DFT results

According to r²SCAN+rVV10, the (10-14) surface of NaBiTe2 [R-3m] has an ionization potential of 5.01 eV. According to r2SCAN meta-GGA, the (100) KSH surface [P21/m] has an ionization potential of 4.79 eV.